- Ti4WPd3 [P4/mmm]: PET-MAD-S 1.6 (machine-learned potential) lowest optical-branch frequency at the BZ center (negative for an imaginary mode) 64.58 cm⁻¹
- TaPtCu [P-6m2, no. 187]: DFT (LDA) density of states within about 0.2 eV of the Fermi energy 0.567 states/eV per atom, average Fermi velocity 5.590 10⁵ m/s
- WRu2Zn [P4/mmm, no. 123]: DFT-HSE06 (remark: without LO-TO splitting) highest Γ-point phonon frequency 230 cm⁻¹
- CsKOsO4 [I-4]: r2SCAN+D3(BJ) conduction-band effective mass 3.55 m_0